DFT results

crystal	symmetry	theory	theoretical energy gap [eV]
Li4MgZr3N6	R-3m	HSE06	2.5